According to ωB97M-V//ωB97X-D3(BJ), the gas-phase dissociation GeMe2(CF3)⁻ → GeMe(CF3)⁻ + CH3 (remark: not checked against measurements) has a dissociation energy D_0 of 2.74 eV.
At the B2GP-PLYP-D3(BJ)//ωB97X-D3(BJ) level, gaseous NbMe (name: methylniobium) (remark: not checked against measurements) shows a vertical ionization energy of 6.73 eV and an adiabatic ionisation energy of 6.63 eV.
At the HSE level, the point defect W_i in ZnSe (remark: a lower state may be missing; a further charge may be stable; this method missed its lab check) shows a q_max (stable charge states) of 3 e and a lowest stable net charge of 0.00 e.
At the r²SCAN level, the (0001) lamella of four cubic-stacked layers in ZnO (P63mc, #186) (both faces combined, in a supercell with a 52 Å repeat) (remark: not checked against measurements) shows a calculated decrease in band gap of 0.127 eV, a ΔE_v relative to the perfect crystal of 0.072 eV and a conduction band minimum relative to that of the pristine bulk of -0.055 eV.
According to r²SCAN+rVV10//rev-vdW-DF2, the CH2CHCH* → CHCHCH* + H* step on the Si-terminated RhSi(011) slab (MnP prototype, axes b < a < c) (remark: the same calculation in rev-vdW-DF2 missed its lab check) has an energy barrier for the surface reaction from the adsorbed initial state of 0.74 eV.
According to PBE0-D3(BJ)//ωB97X-D3(BJ), the gas-phase dissociative ionization e⁻ + Ta(NtBu)(OH)2 → Ta(NtBu)(OH)⁺ + OH + 2 e⁻ (remark: not checked against measurements) has a thermochemical reaction threshold ΔE(0 K) of 11.93 eV.
According to a mean-field microkinetic model on r²SCAN+rVV10//rev-vdW-DF2 (worse than guessing on published processes), the Ir(C2H4)2(acac)/purge/O2/purge cycle for thermal ALD of Ir on Ir(111) (doses: 10 Pa for 2 s then 100 Pa for 10 s, with 5 s purges, acac: acetylacetonate) (remark: this model missed its lab check; the model has no sink for the precursor's carbon, so any that stays limits growth) has a bottom of the ALD process temperature window, scan of 50–400 °C of 250 °C.
According to ωB97X-D3(BJ), gaseous Y(MeCp)3⁻ (doublet, anion of: tris(methylcyclopentadienyl)yttrium) (remark: more diffuse functions might bind the anion more) has a smallest yttrium–carbon internuclear separation (central atom to ligand) of 2.679 Å, a longest Y(center)–C(ligand) distance of 2.750 Å, a smallest MeCp-Y-MeCp angle of 120 degrees and a largest MeCp-Y-MeCp angle of 121 degrees.
At the B2GP-PLYP-D3(BJ)//ωB97X-D3(BJ) level, the gas-phase ion-pair formation e⁻ + Si(NMe2)3(NEtMe) → Si(NMe2)2(NEtMe)⁺ + NMe2⁻ + e⁻ (remark: not checked against measurements) shows a thermochemical reaction threshold ΔE(0 K) of 8.52 eV.
According to PBEsol on HSE06 geometries, the Zn_Si-Zn_Si complex in Si (charge +1, spin 1/2, about C2h symmetry, nucleus: Si with 3 Si at 2.34 to 2.36 Å and 1 Zn at 2.37 Å, with the most spin, mean of 2 alike) (remark: probably depends on the cell's size; sensitive to the k-mesh; the isotropic part lacks core polarization) has a ²⁹Si Fermi contact term of -25.2 MHz and an anisotropic ²⁹Si hyperfine constant b (A∥ = a + 2b) of -10.8 MHz.
At the r²SCAN with HSE06 band edges level, the point defect Mg_B in c-BN (atoms exchanged with reservoirs of the pure elements) (remark: not converged with the cell's size; not checked against measurements) shows a defect formation enthalpy with the Fermi energy at midgap of 5.23 eV and a most stable charge state with the Fermi level at midgap of -1 e.
At the LAK on r²SCAN geometries level, an O atom (neighbours Ga at 1.87 Å (which has 4 O), Ga at 1.92 Å (3 O), In at 2.32 Å (6 O); 2.63 Å from the defect) at interstitial H (charge -1; as H on metal; nearest metals Ga at 1.6 Å, Zn at 2.0 Å, Ga at 2.8 Å, In at 3.0 Å and Ga at 3.3 Å) in amorphous form of InGaZnO4 (remark: such values missed their lab check; a learned potential made the glass; usually not the lowest form at this charge; includes a lasting rearrangement of the glass) shows a ¹⁷O NMR quadrupolar coupling parameter C_Q of 4.89 MHz and an asymmetry η_Q of the quadrupole coupling tensor of 0.48.